Calculated properties

compound  case  method  remark  harmonic free energy of adsorption at 10 Pa (200 °C) [eV]  harmonic free energy of adsorption at 10 Pa (300 °C) [eV]  harmonic free energy of adsorption at 10 Pa (400 °C) [eV]
CH3CH2CH2CH3 adsorbed on Ni/Si-terminated NiSi(010) (axes b < a < c)  -  rev-vdW-DF2  this method missed its lab check on binding energies  0.71  0.94  1.16
NO/Ru(101̄1)  -  r2SCAN+rVV10//rev-vdW-DF2  the same calculation in rev-vdW-DF2 missed its lab check on binding energies  -1.91  -1.65  -1.39
surface-bound I atom on Si-terminated Mo₃Si(110)  -  optB88-vdW//rev-vdW-DF2  the same calculation in rev-vdW-DF2 missed its lab check on binding energies  -1.57  -1.37  -1.17
Al(N(CH3)2)3 adsorbed on Al-terminated RuAl(100)  -  optB88-vdW//rev-vdW-DF2  the same calculation in rev-vdW-DF2 missed its lab check on binding energies  -1.48  -1.15  -0.84
SiF₂I₂(ads) on PtSi(011) (b < a < c setting) with outermost Si layer  -  r2SCAN+rVV10//rev-vdW-DF2  the same calculation in rev-vdW-DF2 missed its lab check on binding energies  0.77  1.03  1.29
AlH2(Me-amd) adsorbed on Rh(111)  Me-amd: N,N'-dimethylacetamidinate  r2SCAN+rVV10//rev-vdW-DF2  the same calculation in rev-vdW-DF2 missed its lab check on binding energies; a bond is so stretched that an adsorbate may be little more than its pieces; some starts fell apart, so it may be short-lived; the slab's lower magnetic state isn't used  -2.89  -2.63  -2.38
CH₃F/Mo(111)  -  optB88-vdW//rev-vdW-DF2  the same calculation in rev-vdW-DF2 missed its lab check on binding energies  0.58  0.78  0.97
H₂/NiSi₂(111) (Si-terminated)  -  rev-vdW-DF2  this method missed its lab check on binding energies  0.61  0.74  0.86
surface-bound Br atom on Al-terminated Al₃Ta(110)  -  rev-vdW-DF2  this method missed its lab check on binding energies  -2.45  -2.25  -2.05
Si-terminated hexagonal MoSi₂(101̄1) with adsorbed MoOBr₄  -  rev-vdW-DF2  this method missed its lab check on binding energies; the surface itself rearranges  -1.99  -1.70  -1.41
AlHI₂/Cu(111)  -  rev-vdW-DF2  this method missed its lab check on binding energies  -0.93  -0.67  -0.42
cyclo[CH(SiH3)CHCHCHCH] adsorbed on Si/Ti-terminated C54-TiSi2(131) (axes a < b < c)  -  optB88-vdW//rev-vdW-DF2  the same calculation in rev-vdW-DF2 missed its lab check on binding energies  -0.74  -0.43  -0.12
AlI* on Al/Ni-terminated NiAl(110)  -  rev-vdW-DF2  this method missed its lab check on binding energies  -1.18  -0.93  -0.69
C₂H₄/Ir(111)  -  rev-vdW-DF2  this method missed its lab check on binding energies  -0.14  0.11  0.36
(CH₃)₂NNH₂ adsorbed on (101̄1)-oriented ε-TaN terminated by nitrogen atoms  -  RPBE//rev-vdW-DF2  the same calculation in rev-vdW-DF2 missed its lab check on binding energies  0.50  0.77  1.04
SiH₂I₂ on Ni-terminated delta-Ni₂Si(100) (axes b < a < c)  -  optB88-vdW//rev-vdW-DF2  the same calculation in rev-vdW-DF2 missed its lab check on binding energies; an adsorbate has partly split; some starts fell apart, so it may be short-lived  -1.17  -0.90  -0.63
AlCl₃* on Al/Sc-terminated Al₃Sc(111)  -  optB88-vdW//rev-vdW-DF2  the same calculation in rev-vdW-DF2 missed its lab check on binding energies  -0.64  -0.41  -0.17
CH₃NC(CH₃)NCH₂* on Al/Co-terminated CoAl(110)  -  r2SCAN+rVV10//rev-vdW-DF2  the same calculation in rev-vdW-DF2 missed its lab check on binding energies; the slab's lower magnetic state isn't used  -1.76  -1.42  -1.10
WO₂I/W(110)  -  r2SCAN+rVV10//rev-vdW-DF2  the same calculation in rev-vdW-DF2 missed its lab check on binding energies; some starts fell apart, so it may be short-lived  -4.39  -4.08  -3.79
SiCl3CH3 adsorbed on Si-terminated ZrSi2(021) (axes c < a < b)  -  r2SCAN+rVV10//rev-vdW-DF2  the same calculation in rev-vdW-DF2 missed its lab check on binding energies  0.79  1.03  1.26
Al(CH3)ClF adsorbed on Al-terminated Al3Ti(110)  -  rev-vdW-DF2  this method missed its lab check on binding energies  -0.47  -0.21  0.06
NO/Pt(111)  -  r2SCAN+rVV10//rev-vdW-DF2  the same calculation in rev-vdW-DF2 missed its lab check on binding energies  -0.93  -0.68  -0.43
adsorbed HCp on the (110) surface of RhAl terminated by both aluminum and rhodium  -  optB88-vdW//rev-vdW-DF2  the same calculation in rev-vdW-DF2 missed its lab check on binding energies  -0.12  0.16  0.44